{"formula": "BaGa3Al", "sg": "I4mm, #107", "case": "(100) facet, t_film = 9.1 Å", "xc": "DFT-HSE06", "vacuum work function [eV]": 3.53}